We ran r²SCAN on Ag1 Au3 Ba2 Bi4 Ca2 [Cm] (remark: doubtful: it includes the strain energy of another functional's geometry) and found that its energy of mixing ΔE_mix (reference states: BaCaAu₂Bi₂ and BaCaAg₂Bi₂, both in space group P3̄m1) is 3.617 meV/atom.